{"compound": "LiBaIrF6", "space_group": "P21/c", "method": "DFT-HSE06", "computed least direct gap [eV]": 4.76}
{"compound": "ScC", "space_group": "#122", "method": "DFT-r2SCAN", "density [g/cm³]": 3.72, "energy above competing phases [meV/atom]": 120, "cohesive energy [eV/atom]": 6.30, "states at Fermi level [per eV per atom]": 0.21, "measured": "ScC (Fm-3m): density 3.59 g/cm³"}
{"compound": "RbPd2P2", "space_group": "#63", "method": "DFT-r2SCAN", "plasma frequency along a [eV]": 3.55, "plasma frequency along b [eV]": 4.64, "plasma frequency along c [eV]": 0.29, "ratio of the middle to the lowest plasma frequency": 11.8}
{"compound": "Sc2O2S", "space_group": "#194", "method": "r2SCAN, harmonic", "lowest optical phonon at Γ (negative if imaginary) by r2SCAN [cm⁻¹]": 99, "highest phonon at Γ without the LO shift by r2SCAN [cm⁻¹]": 623, "lowest phonon among the waves that double the cell (negative if imaginary) by r2SCAN [cm⁻¹]": 61, "most imaginary phonon (negative, or 0 if there is none) by r2SCAN [cm⁻¹]": 0, "top of the phonon spectrum by r2SCAN [cm⁻¹]": 623, "mean phonon frequency by r2SCAN [cm⁻¹]": 334}
{"compound": "Cs4HgCdSn2", "space_group": "Pmma", "method": "r2SCAN+rVV10", "net magnetic moment [μB per atom]": 0.00}
{"compound": "NaLaFe6Pt2Sb24", "space_group": "#148", "system": "temperature: 300", "method": "DFT-r2SCAN", "lattice thermal conductivity in its best direction at 300 K by the Boltzmann equation in r2SCAN [W/(m K)]": 3.16, "mean lattice thermal conductivity with one isotope of each element at 300 K by the Boltzmann equation in r2SCAN [W/(m K)]": 3.15, "share of the heat-carrying phonons' scattering that is by four-phonon collisions at 300 K by the Boltzmann equation in r2SCAN [%]": 11.0, "free path beyond which half of the heat is carried at 300 K by the Boltzmann equation in r2SCAN [nm]": 78.9, "lattice thermal conductivity along a at 300 K by the Boltzmann equation in r2SCAN [W/(m K)]": 3.12, "lattice thermal conductivity along b at 300 K by the Boltzmann equation in r2SCAN [W/(m K)]": 3.12}
{"compound": "Li2BaY2Sc2Te6", "space_group": "R-3m", "method": "DFT-r2SCAN", "shear modulus [GPa]": 23, "Young's modulus [GPa]": 59}
{"compound": "ScAlO3", "space_group": "#14", "method": "DFT-r2SCAN", "shear modulus [GPa]": 73, "Young's modulus [GPa]": 191, "measured": "ScAlO3 (perovskite, Pnma): shear modulus 140 GPa (isotropic aggregate value)"}